{"formula": "BaHg2As2", "sg": "I4/mmm, #139", "xc": "PBE+D3+SOC", "density of states within about 0.2 eV of the Fermi level [states/eV per atom]": 0.364}